* TiS2 [P-3m1]: DFT-PBE average electron speed at the Fermi level 3.357 10⁵ m/s
* CdPbSb2 [P-4m2], at 2 GPa: AM05 average electron speed at the Fermi level 4.801 10⁵ m/s
* B2 CuPd, at 6 GPa: DFT-PBEsol average electron speed at the Fermi level 3.749 10⁵ m/s, ħω_p (directional average) 6.090 eV, ρ0λ averaged over transport directions 8.432 10⁻¹⁶ Ω m²
* L12 Al3Zr [Pm-3m]: PW91 (remark: doubtful) average electron speed at the Fermi level 7.027 10⁵ m/s
* TiWN2 [P-6m2], +1% biaxial strain in the (0001) plane: DFT-PBE average electron speed at the Fermi level 2.452 10⁵ m/s, strain energy Es 4.310 meV per atom, mean in-plane stress (negative in compression) 6.764 GPa
* ScCuPCl [R3m]: PBE+D3(BJ) average electron speed at the Fermi level 2.484 10⁵ m/s, spin polarisation near the Fermi level 47.77 %, largest local spin magnetic moment μ_spin 0.235 Bohr magnetons
* epsilon-TiH2: WC (remark: doubtful) average electron speed at the Fermi level 2.411 10⁵ m/s
* GePb3 [P-4m2], at 3 GPa: PBE+D3(BJ) (remark: doubtful) average electron speed at the Fermi level 5.982 10⁵ m/s
* PtCoFe [P3m1]: DFT-PBEsol average electron speed at the Fermi level 2.716 10⁵ m/s, largest local spin magnetic moment μ_spin 2.691 Bohr magnetons
* InCu [R-3m]: DFT-r2SCAN (remark: doubtful) average electron speed at the Fermi level 11.37 10⁵ m/s
* PbSiCSn [P3m1]: DFT-r2SCAN (remark: doubtful) average electron speed at the Fermi level 7.714 10⁵ m/s
* ZrN [P63/mmc], uniaxial strain ∥ [0001]: +1%: DFT-PBEsol (remark: doubtful) average electron speed at the Fermi level 4.753 10⁵ m/s